amorphous InGaZnO4 of low density (5.24 g/cm³), O atom (neighbours Ga at 1.84 Å (which has 4 O), In at 2.11 Å (5 O), In at 2.12 Å (4 O); 2.98 Å from the defect) at an O vacancy (charge +2; the missing O was bonded to 2 In and 2 Zn; nearest metals Zn at 2.3 Å, In at 2.5 Å, Zn at 3.1 Å, Ga at 3.3 Å and In at 3.3 Å) by LAK on r2SCAN geometries (remark: such values missed their lab check; a learned potential made the glass) -> ¹⁷O C_Q 5.36 MHz, EFG asymmetry parameter η 0.35